First-principles data

r2SCAN meta-GGA predicts that NiSrSi (space group No. 129) (biaxially strained by +0.5% in the (001) plane) has a near-Fermi-level density of states (DOS, window half-width ≈ 0.2 eV) of 0.583 states/eV per atom, an elastic strain energy of 0.525 meV per atom and a ⟨σ<sub>∥</sub>⟩ (tension positive) of 0.484 GPa.
r2SCAN meta-GGA gives AlB2-type Zn<sub>2</sub>Sc (biaxially strained by -2% in the (0001) plane) a perpendicular strain ε<sub>⊥</sub> along the (0001) normal of 1.560 %.
r2SCAN+D3(BJ)-ATM gives Zn<sub>3</sub>CaSe<sub>3</sub>Te (space group No. 160) an electron band mass of 0.16 m_0.
MACE-MPA-0 (machine-learned potential) predicts that In<sub>3</sub>B<sub>3</sub>AlAs<sub>7</sub> (space group No. 160) (remark: without LO-TO splitting) has a highest phonon wavenumber at q = 0 (without LO–TO splitting) of 489 1/cm.
r2SCAN meta-GGA gives SnZnAg<sub>2</sub>Se<sub>3</sub>S (space group No. 8) a mean atomic volume of 25.4 Å^3/atom.
r2SCAN meta-GGA gives NiLaO<sub>3</sub> (space group No. 74) (remark: without LO-TO splitting) a highest phonon wavenumber at q = 0 (without LO–TO splitting) of 606 1/cm.
HSE06 hybrid DFT gives Ga<sub>3</sub>InP<sub>2</sub>Sb<sub>2</sub> (space group No. 38) (in the InGa<sub>3</sub>P<sub>2</sub>As<sub>2</sub> lattice) a calculated VBM–CBM gap of 0.66 eV.
mBEEF gives ZnBe<sub>2</sub>MgSe<sub>4</sub> (space group No. 111) a formation energy of -0.93 eV atom⁻¹.